Within MS2, the neutral selenium self-interstitial (Seᵢ) in Sn₃SSeTe in P3m1, trigonal (24-site supercell, all Δμ = 0 relative to the elemental phases) (remark: doubtful: it includes the strain energy of another functional's geometry) is found to have a defect formation energy of 1.50 eV.

Neutral indium on the silver site (In(Ag)) (next to 12 Ag) in Ag₃In in P3̄m1, trigonal (36-atom simulation cell, Ag-rich chemical potentials) was studied in GGA-PBEsol, where its defect formation energy equals -0.43 eV.

Within GGA-PBE, neutral antimony on the gallium site (Sb(Ga)) (site 3 of 6) in Ga₆AlAs₆Sb in P1, triclinic (28-site supercell, all Δμ = 0 relative to the elemental phases) (remark: doubtful: it includes the strain energy of another functional's geometry) is found to have a defect formation energy of 2.41 eV.

The neutral titanium vacancy (V(Ti)) in TiSnTaS₆ in P3m1, trigonal (36-site supercell, all Δμ = 0 relative to the elemental phases) was studied in GGA-PBEsol (remark: doubtful: it includes the strain energy of another functional's geometry), where its defect formation energy equals 7.43 eV.